Computed values

Si2N2O [Cmc21], cleavage on the (100) plane, sinoite structure, axes c < b < a by DFT (r2SCAN) (remark: this method missed its lab check; may depend on the slab's thickness; the clean faces are a reconstruction, which may need heat to form; the slab may have begun to change phase, so it may depend on the thickness; leaves out plastic flow and lattice trapping) => minimum Griffith mode-I fracture toughness over crack-front directions 1.03 MPa m^0.5, Griffith fracture toughness K_Ic (max. over crack front orientations) 1.05 MPa m^0.5
gallium oxide (Ga2O3) [C2/m], cleavage fracture on (111) planes, β-Ga2O3 type, monoclinic angle 104°, a > c > b by DFT (r2SCAN) (remark: this method missed its lab check; a lower structure may be missing; leaves out plastic flow and lattice trapping) => minimum Griffith mode-I fracture toughness over crack-front directions 0.84 MPa m^0.5, Griffith fracture toughness K_Ic (max. over crack front orientations) 0.89 MPa m^0.5
cadmium sulfide (CdS) [F-43m], cleavage fracture on (111) planes by DFT (r2SCAN) (remark: this method missed its lab check; may depend on the slab's thickness; leaves out plastic flow and lattice trapping) => minimum Griffith mode-I fracture toughness over crack-front directions 0.259 MPa m^0.5, Griffith fracture toughness K_Ic (max. over crack front orientations) 0.267 MPa m^0.5